When delafossite AgAlO2 [R-3m, no. 166] (carriers: electrons) is calculated with PBEsol, with HSE06's band energies, the acoustic-phonon resistivity share ρac/ρ for electrons (nearest 5%) is 15 % and the conduction-band density-of-states mass from the HSE06 band structure is 0.64 m₀.

When Cs5RbIn2Bi2As2 [Cm, no. 8] is calculated with r²SCAN+rVV10, the ρ is 4.97 g/cm^3, the ΔE vs. competing phases is 24 meV per atom and the atomization energy per atom is 2.34 eV atom⁻¹.

When KRh2VO6 [Cmc21, no. 36] is calculated with r²SCAN+U, the cell volume per atom is 15 Å³ per atom.

We ran Boltzmann equation in r²SCAN+U on Fe5F18 [P-31m, no. 162] (temperature: 300) (remark: without scattering by spins) and found that its isotropically averaged lattice contribution to the thermal conductivity at 300 K (DFT+U, r2SCAN functional) is 2.63 W m-1 K-1, its κ_lat along the lowest-conductivity axis (T = 300 K, BTE, r²SCAN+U) is 2.04 W m-1 K-1 and its ratio of maximum to minimum directional lattice thermal conductivity at 300 K from the Boltzmann transport equation with r2SCAN+U is 1.87.

When a wurtzite-derived BeSiN2(210) slab is calculated with r²SCAN+rVV10 (remark: may be polar), the specific surface energy is 3.0 J/m^2.

When SnGe7B24 [Cm, no. 8] (gap: HSE06, wavelength: 589, thickness: 500) is calculated with r²SCAN with independent particles and HSE06's gap, at 589 nm, the sub-direct-gap refractive index n(589 nm) is 3.60 and the Δn at 589 nm (for hν < direct Eg) is 0.599.

When Sr4SnBi4 [P-43n, no. 218] is calculated with r²SCAN+rVV10, the cell volume per atom is 38 Å³ per atom.

When a Cd2OSe(102) slab [I-42d, no. 122] is calculated with r2SCAN, the VBM depth below vacuum is 5.8 eV.

We ran r²SCAN+U on GaVO4 [C2/m, no. 12] and found that its optical dielectric constant is 5.08, its lowest optical phonon frequency at Γ is 98 1/cm, its maximum phonon frequency ω_max at Γ (with NAC) is 1058 1/cm, its ω_min of the polar optical modes is 130 1/cm and its static birefringence is 4.47.

When Mg2TiH6 [P-3m1, no. 164] is calculated with r2SCAN, the bulk modulus K is 31 GPa.

We ran r2SCAN on Fe7Ga5Al19 [R-3, no. 148] and found that its cell volume per atom is 14 Å³ per atom.

We ran r²SCAN+rVV10 on AlB2-type BaGa2 [P6/mmm] and found that its formation energy per atom is -0.6 eV atom⁻¹.